Crystal & Symmetry & Case & Theory & Remark & Substitution energy E$_{sub}$ [eV] \\
\hline
hexagonal zinc sulfide & - & Br substitutional on S, 1/18 substitution & PBEsol+D3(BJ) & doubtful: it includes the strain energy of another functional's geometry & 2.39 \\
C15 HfFe$_{2}$ & - & Mo substitutional on Fe, 1/16 substitution & DFT (PBE) & - & 0.75 \\
GaAl4As4Sb & Cm & Te substituting for As (site 4 of 4), 1 in 12 & DFT (PBE) & - & 1.00 \\
CsCaCl3 & Cmmm & Cd substituting for Ca, under -1.5% of biaxial strain in the (110) plane (on the ordered crystal's own axes), 1 in 6 & r2SCAN meta-GGA & doubtful: it includes the strain energy of another functional's geometry & 4.16 \\
monoclinic NaLiAl$_{2}$O$_{4}$ & Pc & Mg substitutional on Li, 1/4 substitution & PET-MAD-S 1.6 (machine-learned potential) & - & 1.15 \\
Pt3S2Se4 & P-3m1 & Al substituting for Pt (next to 6 Se), 1 in 12 & MACE-MPA-0 (machine-learned potential) & doubtful: it includes the strain energy of another functional's geometry & -0.90 \\
Ge3Si3N8 & Imm2 & S substituting for N (site 4 of 4), 1 in 16 & r2SCAN meta-GGA & doubtful & 4.37 \\
cubic LiPd$_{2}$Cu & Fm$\bar{3}$m & Fe substitutional on Pd, 1/16 substitution & DFT (PBE) & - & 1.10 \\
tetragonal hafnium silicon selenide & P4/nmm & Br substitutional on Se, doped at 1 in 16, biaxially strained by -1% in the (001) plane & AM05 & doubtful: it includes the strain energy of another functional's geometry & 0.76 \\
hexagonal MoSSe & P$\bar{6}$m2 & P substitutional on Se, doped at 1 in 8, biaxially strained by +2% in the (0001) plane & r2SCAN+rVV10 & doubtful: it includes the strain energy of another functional's geometry & 1.40 \\
TaTiCN & P4/mmm & Zr substituting for Ti, 1 in 8 & DFT (PBEsol) & doubtful: it includes the strain energy of another functional's geometry & 0.38 \\
Ti2CN & P4/mmm & Nb substituting for Ti (next to 4 C and 2 N), 1 in 16 & DFT (PBE) & - & 0.88 \\
trigonal TaMoS$_{2}$Se$_{2}$ & P3m1 & Te substitutional on Se (next to 3 Mo), 1/8 substitution & rev-vdW-DF2 & - & 0.64 \\
monoclinic arsenic telluride & C2/m & P substitutional on Te (site 2 of 3), 1/18 substitution & MACE-MPA-0+D3(BJ) (machine-learned potential) & - & 0.81 \\
rhombohedral LaAlO3 & R-3c & Hf substituting for La, 1 in 8 & r2SCAN meta-GGA & doubtful: it includes the strain energy of another functional's geometry & 4.54 \\
monoclinic K$_{3}$GaO$_{3}$ & C2/m & Sr substitutional on K (6-fold site), 1/12 substitution & DFT (PBE) & doubtful: it includes the strain energy of another functional's geometry & -0.28 \\
orthorhombic ordered Ge$_{0.25}$Si$_{0.75}$ & Pmm2 & In substitutional on Si (site 2 of 3), biaxial ε$_{∥}$ = +1% in (100) ({110} in cubic indices), 1/24 substitution & DFT (PBE) & doubtful & 1.26 \\
hexagonal Sc$_{3}$NTe$_{3}$ & P$\bar{6}$2m & Si substitutional on N, 1/4 substitution & DFT (PBE) & doubtful: it includes the strain energy of another functional's geometry & 3.32 \\
tetragonal magnesium scandium sulfide & I4$_{1}$/amd & Y substitutional on Sc, 1/8 substitution & r2SCAN meta-GGA & - & -0.38 \\
Ca2AuN & P21/m & O substituting for N, 1 in 8 & DFT (PBEsol) & doubtful & -4.30 \\
Sn2Si3CGe4 & Imm2 & In substituting for Si (site 3 of 3), 1 in 9 & r2SCAN meta-GGA & doubtful: it includes the strain energy of another functional's geometry & 0.49 \\
hexagonal BaPtSb & P$\bar{6}$m2 & Fe substitutional on Pt, 1/8 substitution & MACE-MPA-0 (machine-learned potential) & - & 1.96 \\
cubic Hf$_{4}$CN$_{3}$ & Pm$\bar{3}$m & S substitutional on N, 1/12 substitution & AM05 & doubtful: it includes the strain energy of another functional's geometry & 2.62 \\
alpha-silicon nitride & - & C substitutional on N (site 1 of 4), 1/16 substitution & DFT (PBE) & doubtful & 3.42 \\
C15 TaCo$_{2}$ & - & Zr substitutional on Ta, 1/8 substitution & PET-OMat-S (machine-learned potential) & - & -0.18 \\
orthorhombic TiIr$_{2}$NbO$_{8}$ & Cmmm & N substitutional on O (next to 2 Ir and 1 Ti), 1/16 substitution & r2SCAN meta-GGA & - & 2.67 \\
trigonal ordered MoS$_{1.5}$Te$_{0.5}$ & P3m1 & Bi substitutional on Te, 1/4 substitution & r2SCAN+D3(BJ) & - & 1.30 \\
CuPt-ordered GaAs$_{0.5}$Sb$_{0.5}$ & - & Al substitutional on Ga (next to 3 As and 1 Sb), 1/14 substitution & DFT (PBEsol) & - & -0.16 \\
AcN & P63mc & Hf substituting for Ac, 1 in 18 & MACE-MPA-0 (machine-learned potential) & - & -1.45 \\
monoclinic SnGe$_{2}$O$_{6}$ & C2/c & Bi substitutional on Sn, 1/4 substitution & DFT (PBEsol) & - & 2.43 \\
cubic Ba$_{2}$NaOsO$_{6}$ & Fm$\bar{3}$m & Cs substitutional on Ba, 1/8 substitution & PET-OMat-S (machine-learned potential) & - & 3.08 \\
Mg2SSe & P-4m2 & As substituting for Se, 1 in 8 & PET-OMat-S (machine-learned potential) & - & 2.70 \\